{"formula": "Ag2CdGeTe3Se", "sg": "Cm", "xc": "r2SCAN+rVV10", "ΔEf [eV per atom]": -0.20}
{"formula": "CsBSe3", "sg": "P21/c", "xc": "r2SCAN+rVV10", "ΔEf [eV per atom]": -0.71}